Formula, Symmetry, System, Theory, Calculated band gap [eV]
Cs2WBr6, Fm-3m, -, r²SCAN, 0.00
ZrSSe, -, "sheet, two layers, parallel, Se over Se", r²SCAN, 0.79